We ran r2SCAN on HSE06 geometries on Ir on Si's site in 4H-SiC [P63mc] (4H polytype, charge -1, spin 1, on the hexagonal site of Si, about Cs symmetry, nucleus: Si with 4 C at 1.85 to 1.90 Å, 3.08 Å from the atom with the most spin, mean of 2 alike) (remark: the ground state is unsure; the isotropic part lacks core polarization) and found that its isotropic part of the ²⁹Si hyperfine tensor is -11.5 MHz and its ²⁹Si dipolar hyperfine coupling T (A∥ = a_iso + 2T) is -0.52 MHz.
We ran LDA on Ca-doped polar orthorhombic Hf0.25Zr0.75O2 (Pca2₁) with Ca on 6.25% of cation sites and charge-compensating vacancies on 3.12% of O sites (fully relaxed, single Zr23Hf7Ca2O62 SQS) (remark: not checked against measurements) and found that its VRH bulk modulus is 217 GPa and its Hill shear modulus, GH is 97 GPa.
We ran r2SCAN molecular dynamics on one impact of a neutral 25 eV Ne atom on adsorbate-free monoclinic HfO2(-111) (incidence: normal, impact parameters: 0.80 Å (O, 1.2 Å deep) and 1.59 Å (Hf, 1.2 Å deep), slab temperature: 0 K, depth origin: topmost host atom, positive downward) (remark: one trajectory, not a mean) and found that its projectile kinetic energy at 27.1 fs is 4.84 eV, its projectile kinetic energy at 35.6 fs is 4.77 eV, its projectile kinetic energy at 68 fs is 2.03 eV, its projectile kinetic energy at 100.6 fs is 1.04 eV, its projectile kinetic energy at 127.2 fs is 0.22 eV and its projectile kinetic energy at 211.2 fs is 0.10 eV.
When the etch step (*N)2(*NH)SiCl + H2O(g) → (*N)2(*NH)Si(OH) + HCl(g) (H2O replacing Cl) on β-Si3N4(0001) slab capped with 6.0 NH2/nm² and 6.0 NH/nm² (A_cell = 1.50 nm²) is calculated with transition-state theory on HSE06-D3(BJ)//r2SCAN+rVV10 (remark: r2SCAN+rVV10 missed its lab check on barriers; the saddle may be that of another motion), the log10(r/s⁻¹) for barrier crossing per vacant site from the gas at 1 Torr and 25 °C is -19.7, the log10(r/s⁻¹) for barrier crossing per vacant site from the gas at 1 Torr and 250 °C is -9.7, the log10(r/s⁻¹) for barrier crossing per vacant site from the gas at 1 Torr and 600 °C is -4.2, the log₁₀ of the surface reaction rate constant k (s⁻¹) from the adsorbed state at 25 °C is -15.9, the log₁₀ of the surface reaction rate constant k (s⁻¹) from the adsorbed state at 250 °C is -3.4 and the log₁₀ of the surface reaction rate constant k (s⁻¹) from the adsorbed state at 600 °C is 3.2.
We ran rev-vdW-DF2 on r2SCAN+rVV10 geometries on the reaction Si-O + H2S → Si-SH + H-O of one molecule with one Si-O bond in a-SiOC (9 at.% C, H-free, Si42C10O64 supercell) (one bond chosen as representative, 1.67 Å long, coordination 3 O + 1 C at the attacked Si and 2 Si at the leaving O, angle at that O 131°) (remark: barely checked against measurements; the glass is a bond-switching model; other bonds change too; probably about 0.2 eV too low, to judge by coupled cluster on molecules; the highest of 2 saddles) and found that its transition-state energy relative to the gas-phase molecule and pristine glass is 2.35 eV and its ΔE‡ relative to the molecule's lowest minimum beside the bond is 2.82 eV.
When an O vacancy in amorphous In-Al oxide (In:Al = 2:1) is calculated with DD-PBE0 (remark: a learned potential made the glass; not checked against measurements; in r2SCAN it would probably ionise first at most sites; a larger cell would probably lower r2SCAN's barrier at most sites), the site-to-site spread (SD) of the lowest single-jump vacancy barrier, q = 0 is 1.08 eV.
When an O atom (bonded to 3 Ga; 3.94 Å from the defect) at an O vacancy with one H 2.9 Å away (charge -1; as H on metal; the missing O was bonded to 3 Ga; the metals nearest to the vacant site are Ga at 1.5 Å, Ga at 1.6 Å, Ga at 2.1 Å, Ga at 3.1 Å and Ga at 3.5 Å) in a-GaZnO (Ga:Zn = 5:1) is calculated with LAK on r2SCAN geometries (remark: such values missed their lab check; a learned potential made the glass; metals trap two of the electrons), the C_Q(¹⁷O) is 5.38 MHz.
We ran DD-PBE0 on HSE06 geometries on Li on Ga's site next to Sc on Ga's site in wurtzite GaN [P63mc] (charge 0, spin 1, about Cs symmetry, nucleus: N with 3 Ga at 1.94 to 1.96 Å and 1 Li at 2.22 Å, with the most spin, mean of 2 alike) and found that its isotropic ¹⁴N hfcc is 11.5 MHz, its axial part b of the ¹⁴N hyperfine interaction (A∥ = a_iso + 2b) is 16.6 MHz, its ¹⁴N NQCC is 3.84 MHz and its Voronoi atomic spin population ρ is 0.710 electrons.